At the r²SCAN+SOC level, the SrCa₂Au₃ (101) surface (P4/mmm, #123) (thickness t = 10.3 Å) shows a work function of 3.0 eV.
At the r2SCAN level, Si substituting for Fe in LiLa2FeO6 (R-3) (1 in 4) (remark: not the ground state) shows a total magnetic moment per cell of 10 Bohr magnetons and a largest single-site spin moment (m_max) of 2.438 Bohr magnetons.
According to vdW-DF3-opt2, a neutral vacant yttrium site (VY) in Mg₃Y (Pm3̄m, #221) (32 atoms/cell) (remark: doubtful) has a DOS near EF (about ±0.4 eV) of 0.823 states/eV per atom.
According to HSE03, the NiAu₃ (110) surface (P4/mmm, #123) (thickness t = 8.2 Å) has a calculated band gap of 0.0 eV.
At the r²SCAN+D3(BJ) level, MgLuAlO₄ (R3m, #160) shows a me* of 0.39 m₀.
At the r2SCAN level, the barium pyrovanadate (110) surface (C2/m, #12) (thickness t = 6.2 Å) (remark: doubtful: the cells may differ in a second way, such as a distortion that only some of them made, so their differences needn't come from the stated change) shows a specific surface energy of 0.5 J m-2.
According to M06-SX, a neutral native tellurium interstitial (Teᵢ) in Cd₆ZnSe₃Te₄ (P1, #1) (28 atoms/cell) has a calculated largest eigenvalue gap in the neighborhood of the Fermi level of 1.294 eV and a calculated ε(lowest unoccupied) − ε(highest occupied) of 1.294 eV.
According to HSE06, VRu₃Si₂ (P4/mmm, #123) (remark: doubtful) has a total magnetic moment per atom of 0.2 μB per atom.
According to HSE06, cobalt incorporated on the copper sublattice (CoCu) in 2H-YCuO₂ (substituted fraction x = 1/8) has a unit-cell parameter a of 3.527 angstrom, a lattice constant c of 11.38 angstrom, a mean distance between the dopant and its 2 nearest neighbours of 1.797 angstrom and a lattice volume change on a per-atom basis of 0.075 %.
At the HSEsol level, the (100) surface of NiIn3 (P42/mnm) (6.8 Å film) shows a work function of 4.2 eV.
At the PBEsol level, the Hf₂ZrCoCu₂Al₃ (110) surface (Amm2, #38) (thickness t = 5.6 Å) shows a work function of 3.9 eV.
According to r2SCAN, a (100) film of MgScHf (about 8 Å thick, with Zn for the outermost Mg) has a DOS near EF (about ±0.2 eV) of 1.133 states/eV per atom.
According to HSE06, the V₈Sn (101) surface (I4/mmm, #139) (thickness t = 5.8 Å) has a calculated band gap of 0.0 eV.
At the PET-MAD-S 1.6 (machine-learned potential) level, NbSnPb (Cc, #9) shows a volume of 23 Å^3/atom.
At the PBEsol level, a neutral cobalt-on-molybdenum antisite (CoMo) (next to 2 Co, 8 Mo and 2 Pt) in Mo₆CoPt (P4/mmm, #123) (relative to the pure elements, supercell of 32 atoms) shows a formation energy of -0.2 eV.
At the r2SCAN level, tin incorporated on the silicon sublattice (SnSi) in MgScAu₂Si₂ (Amm2, #38) (substituted fraction x = 1/8) shows a ΔE_sub of 0.6 eV.
At the mBEEF level, a neutral magnesium-on-iron antisite (MgFe) in Mg₂Fe₃P (R3̄m, #166) (relative to the pure elements, supercell of 24 atoms) (remark: not the ground state; doubtful: it includes the strain energy of another functional's geometry) shows a formation energy of 0.7 eV.
At the SOGGA level, the BaAg (010) surface (Pnma, #62) (thickness t = 4.9 Å) (remark: doubtful: it includes the strain energy of another functional's geometry) shows a specific surface energy of 0.5 J m-2.
According to r2SCAN, Ni₂Zn₃Ge (Fd3̄m, #227) has a DOS near EF (about ±0.4 eV) of 0.324 states/eV per atom.
According to HSEsol, the ordered RbAuSe₀.₅Te₀.₅ (010) surface (Amm2, #38) (thickness t = 7.0 Å) (remark: doubtful: the cells may differ in a second way, such as a distortion that only some of them made, so their differences needn't come from the stated change) has a CBM depth below vacuum of 2.5 eV.
At the PET-MAD-S 1.6 (machine-learned potential) level, Nb₃CAs (Cmcm, #63) shows a bulk elastic modulus of 182 GPa.
According to vdW-DF2, Ta3NbSe8 (R3m) (remark: doubtful: the cells may differ in a second way, such as a distortion that only some of them made, so their differences needn't come from the stated change) has a DOS near EF (about ±0.4 eV) of 0.655 states/eV per atom.
According to LDA, cadmium incorporated on the indium sublattice (CdIn) in Sc₃In₂Te₆ (C2/m, #12) (substituted fraction x = 1/6) (remark: doubtful: it includes the strain energy of another functional's geometry) has a ΔE_sub of 0.3 eV.
At the PBEsol level, ordered Zn₀.₅Cd₀.₂₅Hg₀.₂₅Te₀.₂₅Se₀.₇₅ (Cm, #8) shows an E_form of -0.5 eV atom⁻¹.
At the rVV10 level, Sb substituting for S in TiPt2SSe5 (P3m1) (1 in 4) shows a ΔE_sub of 0.4 eV.
According to PBEsol, InGaAlTe₄ (I4̄, #82) has a DOS near EF (about ±0.4 eV) of 0.260 states/eV per atom and a largest normal-mode wavenumber at the simulation cell's Brillouin-zone center of 322.0 cm⁻¹.
At the rev-vdW-DF2 level, Pd substituting for Pt in La6Ir2PtNi (R3) (1 in 4) shows a DOS near EF (about ±0.4 eV) of 0.747 states/eV per atom.
According to PET-OMat-S (machine-learned potential), In2Pd4SnSbBi2 (Cm) has a transverse wave speed cT in a polycrystalline solid of 1.517 km/s and a Debye temperature (elastic) of 178.7 K.
According to HSE06, MgCd₅Te₆ (Cm, #8) has a minimum nearest-neighbour distance of 2.801 angstrom.
According to OFR2, tin incorporated on the silicon sublattice (SnSi) (site 2 of 2) in ordered Pt₂Ge₀.₂Si₀.₈ (P1̄, #2) (substituted fraction x = 1/8) has a DOS near EF (about ±0.4 eV) of 0.229 states/eV per atom.
According to r²SCAN+D3(BJ)-ATM, the ordered Cd₀.₄Zn₀.₆Se (112̄0) surface (R3m, #160) (thickness t = 4.1 Å) has an E_vac − E_VBM of 6.0 eV.
At the MS1 level, Mg₂Ir₃Zn₆ (C2/m, #12) (remark: doubtful: it includes the strain energy of another functional's geometry) shows an E_form of -0.2 eV atom⁻¹.